DFT results

ZrTa₄N₅ [P-6m2], at the lattice parameters of Ta₄NbN₅ by r²SCAN → average nearest-neighbor distance 2.211 Å, average distance from the Zr site to its 6 nearest neighbors 2.297 Å
AgCu [P4/mmm], +3% uniaxial strain along [001], other dimensions held by r²SCAN → average nearest-neighbor distance 2.754 Å, shortest Ag–neighbor distance in the first coordination shell 2.754 Å, longest Ag bond length in the first coordination shell 2.774 Å